DFT results

## tetragonal TlInAl<sub>2</sub>Po<sub>4</sub> (space group I422)
rMS-RPBEl results
formation energy per atom: -0.19 eV per atom

## monoclinic Sc<sub>2</sub>CoSi<sub>2</sub> (space group C2/m)
DFT (LDA) results
remark: doubtful: it includes the strain energy of another functional's geometry
formation energy per atom: -0.94 eV per atom

## Y2Pd5PtSi (space group Cm)
DFT (r2SCAN) results
formation energy per atom: -0.99 eV per atom

## triclinic Ba<sub>3</sub>NiRu<sub>2</sub>Ir<sub>3</sub>Sb<sub>2</sub>As<sub>4</sub> (space group P1)
hybrid DFT (HSE06) results
remark: doubtful: it includes the strain energy of another functional's geometry
formation energy per atom: -0.71 eV per atom

## InAl3N2P2 (space group P3m1)
DFT (r2SCAN) results
formation energy per atom: -0.53 eV per atom

## ZrNi8 (space group I4/mmm)
DFT (r2SCAN) results
formation energy per atom: -0.13 eV per atom

## tetragonal Li<sub>3</sub>PSe<sub>4</sub> (space group I-42m)
DFT (r2SCAN) results
formation energy per atom: -0.91 eV per atom

## tetragonal LaYMg<sub>4</sub>Cd<sub>2</sub> (space group P4/mmm)
vdW-DF2 results
formation energy per atom: -0.15 eV per atom

## tetragonal Zr<sub>2</sub>TiNbN<sub>4</sub> (space group P4mm)
r2SCAN+SOC results
remark: doubtful: it includes the strain energy of another functional's geometry
formation energy per atom: -1.70 eV per atom

## trigonal NaLi<sub>2</sub>LaP<sub>2</sub> (space group P-3m1)
PET-MAD-S 1.6+D3(BJ) (machine-learned potential) results
formation energy per atom: -1.13 eV per atom

## Ta2W3C5 (space group P-6m2)
hybrid DFT (HSE06) results
formation energy per atom: -0.22 eV per atom

## monoclinic IrInO<sub>4</sub> (space group P2/c)
hybrid DFT (HSE06) results
remark: doubtful: it includes the strain energy of another functional's geometry
formation energy per atom: -0.89 eV per atom

## hexagonal Zr<sub>4</sub>AsN<sub>2</sub>S (space group P-6m2)
r2SCAN+D3(BJ) results
formation energy per atom: -1.76 eV per atom

## cubic MgS<sub>2</sub> (space group Pa-3)
SevenNet-0 (machine-learned potential) results
formation energy per atom: -0.90 eV per atom

## orthorhombic Sr<sub>2</sub>Au<sub>3</sub> (space group Cmcm)
DFT (PBEsol) results
formation energy per atom: -0.69 eV per atom

## BaCdBiF (space group P4/nmm)
GAM results
remark: doubtful: it includes the strain energy of another functional's geometry
formation energy per atom: -1.57 eV per atom

## triclinic La<sub>2</sub>Co<sub>2</sub>BC<sub>3</sub> (space group P1)
DFT (PBEsol) results
formation energy per atom: -0.31 eV per atom

## monoclinic MoSn<sub>4</sub>S<sub>10</sub> (space group C2/m), free-standing 2D crystal, thickness 1 layer
DFT (LDA) results
remark: doubtful: it includes the strain energy of another functional's geometry
formation energy per atom: -0.43 eV per atom

## monoclinic La<sub>2</sub>Y<sub>3</sub>ScTe<sub>6</sub> (space group C2/m)
PET-MAD-S 1.6 (machine-learned potential) results
formation energy per atom: -1.60 eV per atom

## tetragonal CaPdAuGa<sub>2</sub> (space group P4/nmm)
MS0 results
remark: doubtful: it includes the strain energy of another functional's geometry
formation energy per atom: -0.77 eV per atom

## rhombohedral Hf<sub>2</sub>TaSe<sub>6</sub> (space group R-3)
r2SCAN+D3(BJ) results
formation energy per atom: -1.31 eV per atom

## W2B3 (space group Imm2)
DFT (r2SCAN) results
formation energy per atom: -0.29 eV per atom

## monoclinic MgGa<sub>2</sub>Se<sub>3</sub>Te (space group C2)
DFT (LDA) results
formation energy per atom: -0.68 eV per atom

## cubic BeHg<sub>3</sub>S<sub>4</sub> (space group P-43m)
WC results
remark: doubtful: it includes the strain energy of another functional's geometry
formation energy per atom: -0.39 eV per atom

## Pt4Cu3AgBi8 (space group P-3m1)
optB88-vdW results
remark: doubtful: it includes the strain energy of another functional's geometry
formation energy per atom: 0.00 eV per atom

## Sc3Pt2Al (space group Immm)
DFT (r2SCAN) results
formation energy per atom: -1.11 eV per atom

## tetragonal LaRhP (space group I4<sub>1</sub>md)
hybrid DFT (HSE06) results
remark: doubtful: it includes the strain energy of another functional's geometry
formation energy per atom: -1.47 eV per atom

## tetragonal Ta<sub>3</sub>Ru<sub>2</sub>Al (space group P4/mmm)
OFR2 results
remark: doubtful: it includes the strain energy of another functional's geometry
formation energy per atom: -0.25 eV per atom

## tetragonal ordered CaPbTe<sub>0.5</sub>S<sub>1.5</sub> (space group I4/mmm)
MS0 results
formation energy per atom: -1.25 eV per atom

## hexagonal Na<sub>3</sub>Ce<sub>2</sub>C<sub>4</sub>O<sub>12</sub>F (space group P6<sub>3</sub>/mmc)
DFT (r2SCAN) results
remark: doubtful: it includes the strain energy of another functional's geometry
formation energy per atom: -2.38 eV per atom

## monoclinic Ba<sub>2</sub>SrMg<sub>2</sub>As<sub>4</sub> (space group C2/m)
DFT (r2SCAN) results
formation energy per atom: -1.21 eV per atom

## TaGaOCl4 (space group C2)
DFT (PBEsol) results
remark: doubtful: it includes the strain energy of another functional's geometry
formation energy per atom: -1.59 eV per atom